Simulation summary

InGaZnO₄ (amorphous), Ga atom (bonded to 5 O; 3.99 Å from the defect) at an O vacancy holding two H (charge 0; as two H on metals; the missing O was bonded to 1 In and 2 Ga; nearest metals Ga at 2.0 Å, Ga at 2.0 Å, In at 2.4 Å, Zn at 2.9 Å and Zn at 3.0 Å) by LAK on r²SCAN geometries (remark: such values missed their lab check; a learned potential made the glass; the sign means little, as η is near 1) -> ⁷¹Ga quadrupole coupling constant (C_Q) 17.0 MHz